formula; space group; case; functional; remark; result
thermal ALD of NiAl on Al-terminated NiAl(100) from Ni(CH2CHCH2)Cp, then Al(CH3)3; -; doses: 10 Pa for 2 s then 100 Pa for 10 s, with 5 s purges; a mean-field microkinetic model on r2SCAN+rVV10//rev-vdW-DF2 (worse than guessing on published processes); "this model missed its lab check; growth from the precursor alone may be false; the precursor already loosens a ligand as it lands; the model has no sink for the precursor's carbon, so any that stays limits growth; saturation is unsure, as dense layers rebuild the surface; the cycles deposit an excess of the co-reactant's metal, with solid C favoured; the co-reactant alone keeps depositing its own metal"; "net growth per cycle (GPC) of Al at 400 °C 66 atoms/nm²; net growth per cycle (GPC) of Ni at 400 °C 0.00 atoms/nm²"
wurtzite ZnO; P63mc; C on O's site, charge +4, C relaxed off the site, like an interstitial beside a vacancy, no free-carrier scattering, 1e20 defects/cm³, averaged over directions; HSE06 (partly with r2SCAN force constants) + T-matrix and Boltzmann transport; "the same calculation in r2SCAN missed its lab check on dopants that give free carriers; the defect's scattering is probably a little low; from a small supercell, whose images affect the defect strongly; rough, as an atom is too loosely held to be harmonic; the force constants are rough"; "relative decrease in lattice thermal conductivity κ_L at 300 K 69 %; Δ(1/κ) at 300 K 42 m K/kW"
the reaction AlH2(dmap)* → AlH(dmap)* + H* on Ni(111); -; dmap: 1-dimethylamino-2-propoxide; rev-vdW-DF2; "this method missed its lab check; no saddle, as the path falls straight to the products; further bonds break past the saddle; the top lies below the separated reactants or products"; "energy of the highest point on the proposed path relative to the adsorbed reactant -0.07 eV; maximum energy along the proposed reaction path, relative to the gas-phase reactant -2.46 eV"
β-Ga2O3; C2/m; N on O's site next to interstitial Li, charge 0, on the O site with 4 Ga at 1.87 to 2.07 Å, atom: Li with 4 O at 1.77 to 2.13 Å and 2 Ga at 2.30 to 2.34 Å, part of the defect; PBEsol ΔSCF on r2SCAN geometries; such values missed their lab check, which had only other elements; Li 1s XPS chemical shift vs. Li on the Ga site (q = -2) 1.45 eV
H3PO4-assisted hydrolysis of the Si–N bond of Si(NH2)2-NH in the Si(NH2)2NH(SiH2NH)3 ring (a silicon nitride cluster model) in aqueous solution; -; 3 additional explicit H₂O, etchant at 1 mol L⁻¹, associative reaction path; LC-ωPBE-D3(BJ)/SMD//B3LYP-D4; "this method missed its lab check; the change with temperature is unreliable; probably overstates the barrier, as another protonated group would leave first; another path, with a much lower barrier, may be taken instead; ωB97M-V's Si-N barriers are far below those from measured etch rates"; "log10 of the reaction rate per bond in 1/s from the Eyring equation at 80 °C with 1 M etchant 4.3; log10 of the reaction rate per bond in 1/s from the Eyring equation at 160 °C with 1 M etchant 5.8"
monoclinic HfO2; -; Sn–Sn complex (Sn_Hf–Sn_Hf), charge -1, spin 1/2, about C1 symmetry, nucleus: Sn with 6 O at 2.03 to 2.21 Å, part of the defect, 4.0 Å from the atom with the most spin; HSE06; this charge is never the stable one; "net spin within the atom's Voronoi cell 0.012 electrons; spin-up minus spin-down s occupation in the atom's PAW sphere 0.014 electrons; p contribution to the site's PAW-sphere spin magnetisation 0.003 electrons"
ordinary Si-Si bond with one extra S, near the interface of SiO2 with Si(001); -; within non-crystalline SiO2, 0.2 Å from interface no. 2; HISS; "one site in one model; includes a wider rearrangement of the stack; not checked against measurements"; "binding energy E_b referenced to an isolated S atom, positive for a bound state, with the defect charge unchanged at 0 2.21 eV; energy required to remove S as a free atom with E_F at the top of the Si valence band 2.21 eV; E_b vs. free S atom (E_F at Si midgap, positive if bound) 2.21 eV; dissociation energy to release a free S atom with the Fermi level at the CBM of Si (positive if bound) 2.21 eV"
O ingress at the Al-terminated (100) face of RuAl; -; 9.8 oxygen adatoms per square nanometer (7 per cell), all left on the surface but the most weakly bound, which moves from its best surface site to its best buried site no deeper than 2.15 Å; rev-vdW-DF2; "not checked against measurements; the layer reconstructs the surface, and other reconstructions may be lower; a whole plane shifted sideways, so it may depend on the slab's size; the saddle leads to a state with another adatom moved"; overall activation energy (no ZPE) 1.06 eV
AlAs; -; O–H complex (O_As–H_i), defect charge +2, Cs point symmetry; RPBE at r2SCAN's lattice; -; d(O–H) at the defect (64-atom host supercell, 1 k-point) 0.986 angstrom
alpha-quartz GeO2; P3121; Hf–H complex (Hf_Ge–H_i), charge 0, spin 1/2, about C1 symmetry, nucleus: O with 2 Ge at 1.73 to 1.80 Å, 1.8 Å from the atom with the most spin; DD-PBE0 on HSE06 geometries; this charge is never the stable one; "¹⁷O isotropic hyperfine coupling constant -97.7 MHz; electron–nuclear dipolar coupling constant T for ¹⁷O (A∥ = A_iso + 2T) -24.3 MHz; C_Q(¹⁷O) -6.82 MHz; net spin within the atom's Voronoi cell 0.146 electrons"
16-formula-unit rock-salt MgO supercell with 1 Zr_Mg and 2 Li_Mg; -; lowest-energy config. found, stress = 0, SG Cm, pseudocubic a ≤ b ≤ c; PBEsol on r2SCAN+rVV10 geometries; not checked against measurements; "average BEC of Zr along a 4.71 e; average Born dynamical charge of Zr along b 4.65 e; average Born effective charge of Zr along the c axis 4.69 e; average BEC of O along a -2.04 e; average Born dynamical charge of O along b -2.04 e; average Born effective charge of O along the c axis -2.04 e"
one Ta atom on free-standing pristine monolayer 1H-MoS2, at 6% biaxial tension; -; -; HSE06+rVV10 on r2SCAN+rVV10 geometries; "not checked against measurements; the top is a crossing of two electronic states; a trap on the path costs more to leave"; energy barrier for passing through the monolayer from the landing site 0.84 eV
a-In-Zn-O (cation ratio In:Zn = 5:1); -; O atom (neighbours In at 2.12 Å (which has 6 O), In at 2.15 Å (5 O), In at 2.18 Å (6 O)), defect-free quenched configuration #1, spectral broadening 1 eV, measured ZnO peak used as the energy calibration standard; r2SCAN with half a core hole; "such values missed their lab check; a learned potential made the glass"; "photon energy at which the O K-edge absorption cross section first reaches 0.25 Mb 530.69 eV; center of gravity of the O K-edge absorption from 528 to 548 eV 538.12 eV; energy of the 1st of 2 peaks in the oxygen K-edge X-ray absorption spectrum 533.1 eV; energy of the 2nd of 2 peaks in the O K-edge XANES 538.9 eV"
hexagonal La2O3; P-3m1; Al–Al complex (Al_La–Al_La), charge +1, spin 1/2, about C1 symmetry, nucleus: O with 4 La at 2.37 to 2.48 Å, 2.96 Å from the atom with the most spin; r2SCAN on HSE06 geometries; in a test radical the isotropic part was over 25% off the all-electron value; "¹⁷O isotropic hyperfine coupling constant -5.07 MHz; electron–nuclear dipolar coupling constant T for ¹⁷O (A∥ = A_iso + 2T) -6.11 MHz"
the reaction SiH2Cl2* → SiH2Cl* + Cl* on Si-terminated Mo3Si(110) precovered with 3.7 PF3 per nm²; -; 1.35 nm² cell; rev-vdW-DF2; the layer rearranges into a higher form than its reference, and a lower one may exist; "Si-Cl bond length in the transition state (breaking bond) 3.49 angstrom; ν‡ (magnitude of the imaginary frequency, fixed slab) 23 1/cm; net atomic Bader charges summed over the adsorbate in the transition state -0.86 e; ZPE correction to the forward barrier -0.02 eV"
reaction [Sn(C6H4O2)(H2O)2] + C6H4O2²⁻ ⇌ [Sn(C6H4O2)2]²⁻ + 2 H2O in aqueous solution; -; ligand, in any protonation state: catecholate; LC-ωPBE-D3(BJ)/SMD//B3LYP-D4 with no outer waters; "the same calculation in ωB97M-V/SMD missed its lab check; the method's mean absolute error on like measurements is 10.4 log units"; log K for binding at 25 °C 20.5
AlN; -; N interstitial, charge +3, Cs symmetry, local vibrational mode: the only one, mainly a stretch of N-N; r²SCAN; -; "harmonic wavenumber shift Δν for ¹⁵N-for-¹⁴N substitution at the defect's nitrogen atom -33.9 1/cm; ¹⁴N → ¹⁵N isotope shift of the harmonic frequency for an N atom 1.13 Å from the defect N atom -37.1 1/cm"
bixbyite In2O3; -; substitutional Zn on the In site, C2-symmetric In site, neutral, 1 unpaired electron, 1×10²⁰ defects cm⁻³; r2SCAN + T-matrix and Boltzmann transport; "this method missed its lab check; leaves out scattering by the defect's spin or reorientation; the change in the bonds probably reaches beyond the atoms calculated; sensitive to a small gap between the defect's levels"; "average inverse relaxation time for phonon-defect scattering at 0.5 THz (force-constant change ΔK only) 0.031 ns⁻¹; average inverse relaxation time for phonon-defect scattering at 1 THz (force-constant change ΔK only) 0.45 ns⁻¹; average inverse relaxation time for phonon-defect scattering at 1.5 THz (force-constant change ΔK only) 2.2 ns⁻¹; average inverse relaxation time for phonon-defect scattering at 2 THz (force-constant change ΔK only) 7.7 ns⁻¹; average inverse relaxation time for phonon-defect scattering at 3 THz (force-constant change ΔK only) 50 ns⁻¹; average inverse relaxation time for phonon-defect scattering at 4 THz (force-constant change ΔK only) 51 ns⁻¹"
In-Ga-Zn oxide (amorphous, 3:1:2 metal atomic ratio); -; "O atom (bonded to 2 In and 2 Ga; 2.82 Å from the defect) at interstitial H (charge +1; as a hydroxyl; nearest metals In at 2.5 Å, Ga at 2.5 Å, In at 2.6 Å, In at 2.7 Å and Zn at 2.8 Å)"; LAK on r2SCAN geometries; "such values missed their lab check; a learned potential made the glass"; ¹⁷O quadrupole coupling constant (C_Q) -1.68 MHz
bilayer of a-Al2O3 on top of a-InGaZnO4; -; "Ga atom (bonded to 4 O at 1.82 to 1.90 Å; 3.4 Å from the defect's centre; 1.2 Å into the amorphous InGaZnO4 from the interface) at an O vacancy with added H (charge +3; 0.4 Å into the amorphous InGaZnO4 from the interface) in a stack"; PBEsol ΔSCF on HSE06 geometries; "atoms' shifts narrowly missed their lab check; one small model of the interface; includes a wider rearrangement of the stack; an unsure alignment; atoms move off their sites; the passivant doesn't stay bonded at the defect"; "XPS binding-energy shift of Ga 2p from the same atom's defect-free value 0.68 eV; ΔE_B^initial(Ga 2p) vs. the same atom without the defect 0.79 eV; screening part of the defect-induced Ga 2p core-level shift (same atom, with vs. without the defect) -0.11 eV"
scission of the silicon–oxygen bond of Si(OH)3-OB(OH)2, a cluster model of borosilicate glass, by OH⁻ accompanied by N(CH3)4⁺ in water; -; associative route in 1 M pre-associated etchant with 3 extra explicit solvent waters; ωB97M-V/SMD//B3LYP-D4; this method missed its lab check; "gas-phase ΔE_el part of the activation Gibbs energy at 25 °C 7.8 kJ mol⁻¹; continuum solvation correction ΔΔG_solv to the free-energy barrier at 25 °C 48.6 kJ mol⁻¹; ZPE contribution to ΔG‡ at 25 °C -7.5 kJ mol⁻¹; thermal enthalpy correction to ΔG‡ (excluding ZPE) at 25 °C -4.0 kJ mol⁻¹; −TΔS‡ at 25 °C 10.7 kJ mol⁻¹"
missing oxygen atom near the interface of o-HfO2(100) on a-SiO2; -; 3.0 Å into the orthorhombic HfO2 from interface 1, total charge +1, reaction: H in the O vacancy → the vacancy + H on a nearby anion; HSE06; "one path at one site in one model; not checked against measurements"; "E_TS − E_IS 2.93 eV; reverse activation energy 1.15 eV; ΔE_rxn 1.78 eV"
O2 adsorbed on (111)-oriented iridium after prior adsorption of 1.9 C₅H₅ groups per nm²; -; slab area 1.61 × 10⁻¹⁴ cm² per cell; rev-vdW-DF2; "an adsorbed state may be short-lived; the layer has a lower arrangement that the search missed"; "net Bader charge of the adsorbate -0.79 e; change in work function due to adsorption 0.15 eV; highest harmonic vibrational frequency of the adsorbate 646 1/cm"
Si2H6 adsorbed on Si-terminated NiSi2(111) precovered with 9.5 Cl per nm²; -; 1.15 nm² cell; rev-vdW-DF2; the surface itself rearranges; "longest Si-H bond length in the adsorbate 1.50 angstrom; internal Si-Si bond length of the adsorbate 2.34 angstrom"
theta-Al2O3; -; N–vacancy complex (N_O–V_Al), charge -2, spin 1, on the Al site with 4 O at a mean 1.77 Å and the O site with 3 Al at a mean 1.83 Å, about Cs symmetry, nucleus: Al with 6 O at 1.84 to 1.96 Å, part of the defect, 3.53 Å from the atom with the most spin; PBEsol on HSE06 geometries; the isotropic part lacks core polarization; "a_iso(²⁷Al) -0.23 MHz; axial part b of the aluminum-27 hyperfine interaction (A∥ = A_iso + 2b) 0.43 MHz"
LiF(100); -; ligand transfer F* + Si(CH3)4 → CH3* + SiF(CH3)3, which hands CH3 to a top Li atom (originally bonded to 5 F), 1.18 nm² cell; HSE06-D3(BJ)//r2SCAN+rVV10; "not checked against measurements; includes a rearrangement after desorption"; desorption energy of the gaseous reaction product -0.49 eV
a-In-Ga-O (cation ratio In:Ga = 2:1); -; "In atom (bonded to 6 O; to 5 O without the defect; 2.70 Å from the defect) at interstitial H (charge +1; as a hydroxyl; nearest metals Ga at 2.4 Å, In at 2.6 Å, Ga at 2.7 Å, In at 2.7 Å and Ga at 2.8 Å)"; r²SCAN; "not checked against measurements; a learned potential made the glass; without the cell's charged background, about 0.2 eV higher per unit of positive charge; with the core hole its sign may differ"; "In 1s binding energy shift without final-state effects, relative to the In average in the defect-free film 0.24 eV; initial-state In 1s core-level shift (CLS) from the same atom's binding energy in the pristine structure 0.28 eV"
O_i near the a-ZrO2/a-Al2O3 interface; -; distance to interface 2 = 5.1 Å, in a-Al2O3, CN(O) = 2 at q = +2, CN(Al) = 3 at q = -2; HSE06; "one site in one model; the defect moves or rebonds away from this site; not converged with the cell's size; this method missed its lab check"; effective correlation energy U for defect charge q = -1 -0.61 eV
one Sr atom on suspended single-layer 1T-SnS2 with a closest-spaced pair of V_S, one per face; -; -; rev-vdW-DF2 on r2SCAN+rVV10 geometries; "the same calculation in r2SCAN+rVV10 missed its lab check; a lower state that displaces an atom of the sheet isn't counted"; lowest-energy-site energy with respect to an adatom on the pristine monolayer -0.72 eV
In-Ga-Zn oxide (amorphous, 4:1:1 metal atomic ratio); -; "O atom (bonded to 4 In; 2.88 Å from the defect) at an O vacancy holding two H (charge 0; as two H on metals; the missing O was bonded to 4 In; nearest metals In at 2.1 Å, In at 2.2 Å, In at 2.3 Å, In at 2.4 Å and Ga at 3.2 Å)"; LAK on r2SCAN geometries; "such values missed their lab check; a learned potential made the glass"; ¹⁷O quadrupole coupling constant (C_Q) -2.25 MHz
α-cristobalite SiO2(101) surface with 2.4 trimethylsiloxy and 2.4 OH groups per nm²; -; band of the antisymmetric C-H stretch of CH3 bonded to Si (4 modes per cell) at the reacting site before the step O-H* + SiMe3(NMe2) → O-SiMe3* + HNMe2, computational cell 1.6 nm² in area; PBEsol; "not checked against measurements; one of several forms of this termination"; I_IR per cell (E ⊥ surface) 3.6 km/mol
surface reaction SiH2Cl2* → SiH2Cl* + Cl* on CoSi (100), Co/Si-terminated, carrying 1.9 EtCp per nm² beforehand; -; slab area 1.56 × 10⁻¹⁴ cm² per cell; RPBE//rev-vdW-DF2; "it may split as it lands; the barrier may be too high, as the path starts above the reactants' lowest state"; intrinsic activation energy of the surface step, from the adsorbed reactant 0.45 eV